According to r2SCAN+rVV10//rev-vdW-DF2, CH3CHCHCH2 adsorbed on Mo(110) (remark: the same calculation in rev-vdW-DF2 missed its lab check) has a formation energy (against CH4(g) and H2(g)) of 1.86 eV.
According to HSE06 (relaxed in HSE06), O-site F in amorphous In-Ga mixed oxide ([In]:[Ga] = 1:1) (O site, originally CN = 4 with r(O–Ga) = 1.98, 2.04 Å and r(O–In) = 2.16, 2.54 Å, E_C − E_F = 0, w.r.t. ½F₂ and ½O₂) (remark: a learned potential made the glass; not checked against measurements; one site in one model) has a formation energy (charge +1) of -0.72 eV and a formation energy (charge -1) of 0.75 eV.
According to rev-vdW-DF2, Hf(HN(CH3)2)(N(CH3)2)N adsorbed on Hf/N-terminated HfN(100) (remark: this method missed its lab check; the program warned about an electronic state) has a formation energy (against Hf(s), CH4(g), NH3(g) and H2(g)) of 0.83 eV.
At the HSE06 (relaxed in HSE06) level, interstitial molecular O₂ in amorphous InGaZnO₄ (E_F at the conduction band minimum, O₂ gas reservoir, average for sites adjoining voids) (remark: a learned potential made the glass; not checked against measurements, and a related check on crystals missed; without dispersion) shows a formation energy (charge 0) of 1.01 eV, a formation energy (charge -1) of 0.18 eV and a formation energy (charge -2) of -0.28 eV.
At the HISS level, O-site N in amorphous In-Ga mixed oxide ([In]:[Ga] = 2:1) (O site with Ga–O = 1.83 Å and In–O = 2.03, 2.11 Å before defect formation, E_F = E_CBM, chemical potentials from ½N₂ and ½O₂) (remark: a learned potential made the glass; not checked against measurements, and a related check on crystals missed; one site in one model) shows a formation energy (charge +1) of 5.82 eV and a formation energy (charge -1) of 4.20 eV.
According to DFT-r2SCAN, O vacancy near the amorphous Al₂O₃/amorphous InGaZn₄O₇ interface (a-Al₂O₃ side, 4.1 Å from interface 1, site with 3 Al nearest neighbors, Fermi level at the valence band maximum of a-InGaZn₄O₇, O₂ molecule reference) (remark: one site in one model; the defect moves or rebonds away from this site; not converged with the cell's size; a lower structure may be missing; not checked against measurements) has a formation energy (charge +2) of 0.06 eV.
At the RPBE//rev-vdW-DF2 level, Ni(111) with adsorbed NHN (remark: the same calculation in rev-vdW-DF2 missed its lab check) shows a formation energy (against NH3(g) and H2(g)) of 2.41 eV.
At the HISS level, O vacancy near the amorphous HfO₂/amorphous InGaZnO₄ interface (4.0 Å deep in amorphous InGaZnO₄ measured from interface 1, site bonded to 3 Ga atoms, Fermi level at its own VBM, O₂ molecules as reservoir) (remark: one site in one model; includes a wider rearrangement of the stack; not converged with the cell's size; a lower structure may be missing; not checked against measurements) shows a formation energy (charge +2) of -2.96 eV.
According to optB88-vdW//rev-vdW-DF2, Rh(cyclo[CCHCHCHCH])(CO)2 adsorbed on Si-terminated MnP-type RhSi(011) (axes b < a < c) (remark: the same calculation in rev-vdW-DF2 missed its lab check) has a formation energy (against Rh(s), CH4(g), H2O(g) and H2(g)) of 7.96 eV.
At the DFT-HSE06 level, an extra carbon atom in an interstitial position near the SiO₂/SiC(11̄00) boundary (4H polytype) (0.2 Å into the 4H-SiC from interface 1, bonded to 1 C + 1 O at charge +2, bonded to 1 C + 1 O + 1 Si at charge -4, Fermi level at the VBM of 4H-SiC, against graphite) (remark: one site in one model; includes a wider rearrangement of the stack; its depth differs with its charge; not checked against measurements) shows a formation energy (charge +2) of -0.08 eV, a formation energy (charge -1) of 4.00 eV and a formation energy (charge -2) of 7.47 eV.
According to rev-vdW-DF2, Rh(111) with adsorbed CH₃N(CH₂)NH₂ (remark: this method missed its lab check) has a formation energy (against CH4(g), NH3(g) and H2(g)) of 1.94 eV.
At the optB88-vdW//rev-vdW-DF2 level, Co(0001) with adsorbed Co(NO) (remark: the same calculation in rev-vdW-DF2 missed its lab check; a ligand is bound by another atom than usual) shows a formation energy (against Co(s), NH3(g), H2O(g) and H2(g)) of 2.53 eV.
At the RPBE//rev-vdW-DF2 level, adsorbed Ir(CH₂CHCH) on the Si-terminated (011) facet of IrSi (axes chosen so that b < a < c) (remark: the same calculation in rev-vdW-DF2 missed its lab check) shows a formation energy (against Ir(s), CH4(g) and H2(g)) of 4.19 eV.
At the DFT-r2SCAN level, an interstitial O2 molecule in amorphous In-Ga-Zn oxide (In:Ga:Zn = 2:1:3) (at a site beside a void where it rests at charge 0 as a triplet O2 molecule, with O bonded to Zn at 2.29 Å, and O bonded to In at 2.55 Å, Fermi level at the conduction band minimum, against O2 gas) (remark: a learned potential made the glass; not checked against measurements, and a related check on crystals missed; without dispersion; one site in one model; includes a lasting rearrangement of the glass) shows a formation energy (charge -2) of 0.34 eV.
According to HISS, an interstitial N2 molecule in amorphous In-Zn oxide (In:Zn = 2:1) (at a site beside a void where it rests at charge 0 as an N2 molecule, with N bonded to Zn at 2.43 Å, and N bonded to no metal, Fermi level at the conduction band minimum, against N2 gas) (remark: a learned potential made the glass; not checked against measurements; without dispersion; one site in one model) has a formation energy (charge 0) of 1.84 eV.
According to HSE06 (relaxed in HSE06), self-trapped holes (a peroxide at charge +2) in amorphous In-Ga oxide (In:Ga = 1:2) (on atoms within a few Å of an O site at the top of the valence band, originally bonded to Ga at 1.85 Å, Ga at 1.89 Å, Ga at 1.92 Å, Fermi level at the conduction band minimum, against the perfect film) (remark: a learned potential made the glass; not checked against measurements, and a related check on crystals missed; one site in one model) has a formation energy (charge +2) of 3.57 eV and a formation energy (charge +1) of 2.21 eV.
At the r2SCAN+rVV10//rev-vdW-DF2 level, Ru(101̄5) with adsorbed CCCHCHCHCC (remark: the same calculation in rev-vdW-DF2 missed its lab check) shows a formation energy (against CH4(g) and H2(g)) of 7.56 eV.
At the r2SCAN+rVV10//rev-vdW-DF2 level, Co(CH₂CHCH₂) adsorbed on the (100) face of CoSi terminated by both cobalt and silicon and already bearing 15.4 silicon adatoms per square nanometer (lateral cell area: 1.17 nm²) (remark: the same calculation in rev-vdW-DF2 missed its lab check on clean surfaces; the surface itself rearranges; the layer rearranges into a higher form than its reference, and a lower one may exist; the slab's lower magnetic state isn't used) shows a formation energy (against Co(s), CH4(g) and H2(g)) of 1.94 eV and a change in adsorption energy from the clean surface (positive if weaker) of -0.85 eV.
At the r2SCAN+rVV10//rev-vdW-DF2 level, Al/Co-terminated CoAl(110) with adsorbed CH₃C(CH₃)NCCHN (remark: the same calculation in rev-vdW-DF2 missed its lab check; the energy of spin polarization is rev-vdW-DF2's; the slab's lower magnetic state isn't used) shows a formation energy (against CH4(g), NH3(g) and H2(g)) of 5.18 eV.
According to r2SCAN+rVV10//rev-vdW-DF2, SiF2I adsorbed on Si-terminated Mo3Si(110) (remark: the same calculation in rev-vdW-DF2 missed its lab check) has a formation energy (against HF(g), SiH4(g), HI(g) and H2(g)) of -4.81 eV.
At the optB88-vdW//rev-vdW-DF2 level, Cu(111) with adsorbed CF₃C(O)CCO (remark: the same calculation in rev-vdW-DF2 missed its lab check) shows a formation energy (against H2O(g), CH4(g), HF(g) and H2(g)) of 7.56 eV.
According to RPBE//rev-vdW-DF2, CHCCH adsorbed on Ni/Si-terminated NiSi(111) precovered with 10.4 Si per nm² (1.16 nm² cell) (remark: the same calculation in rev-vdW-DF2 missed its lab check on clean surfaces; the surface itself rearranges) has a formation energy (against CH4(g) and H2(g)) of 4.47 eV and a change in adsorption energy from the clean surface (positive if weaker) of 0.21 eV.
According to HSE06 (relaxed in HSE06), F_i defect in amorphous In-Ga-Zn oxide, cation ratio In:Ga:Zn = 2:1:1 (fluoride site at q = -1, F–In bond lengths 2.14 and 2.22 Å, Fermi level at the CBM, referenced to ½F₂) (remark: a learned potential made the glass; not checked against measurements; one site in one model) has a formation energy (charge -1) of -3.26 eV.
According to DFT-r2SCAN, an N vacancy near the interface of Si₃N₄ on the polar faces of GaN (interface 2 between GaN (N face, (0001̄)) and amorphous Si₃N₄, 4.0 Å into the Si₃N₄, 3 Si nearest neighbours, E_F at VBM (GaN), with respect to N₂ molecules) (remark: one site in one model; the defect moves or rebonds away from this site; not checked against measurements) has a formation energy (charge -1) of 4.86 eV.